DFT-PBEsol predicts that In2 O8 P1 V1 (Amm2) (+1.2% biaxial strain parallel to (001)) has a conduction-band effective mass of 0.53 m0.
DFT-PBEsol predicts that Cs2AgInCl6 double perovskite (uniaxial strain ε = +2% along [111]) has a strain energy Es of 0.970 meV atom⁻¹ and a σ (uniaxial, tension positive) of 0.599 GPa.
SevenNet-l3i5 (machine-learned potential) predicts that Ge1 O6 Sn1 Zn2 (R3) (-0.75% biaxial strain parallel to (0001)) has an average volume per atom of 11 Å³/atom.
Stillinger-Weber (force field) predicts that Cd4SSeTe2 (R3m) (+3% biaxial strain in the (0001) plane) has an average volume per atom of 31 Å³/atom.
Measurements on Ga0.8Al0.2As (alloy, F-43m) find a band gap of 1.7 eV (film, host layers of quantum well solar cell). HSE06@PBE predicts that ordered Ga0.8Al0.2As (Imm2) (uniaxial strain ε = -1.5% along [100]) has a calculated E_gap of 1.4 eV.
MACE-MPA-0 (machine-learned potential) gives Ag1 In1 O4 Sr2 (P4/mmm) an average volume per atom of 19 Å³/atom.
DFT-PBE predicts that N1 Ti1 Zr1 (Pmn21) (remark: doubtful: it includes the strain energy of another functional's geometry) has a formation enthalpy of -1.2 eV atom⁻¹.
RPBE gives Ca2 Mn1 Ni1 O6 (P4/mmm) a net spin moment of 0.3 μB/atom.